{"compound": "α-cristobalite SiO2(101) with 4.9 single Si-OH groups per nm²", "system": "reaction O-Fe(C5H5)* + H2O + H2O → O-Fe(OH)* + CpH + H2O (co-reactant's ligand exchange; following O-H* + FeCp2 → O-Fe(C5H5)* + CpH; the grafted Fe is bonded to one O and one OH of the surface), surface supercell of 1.63 nm²", "method": "r2SCAN+rVV10", "Bader charge of the reacting Fe atom at the transition state [e]": 1.29}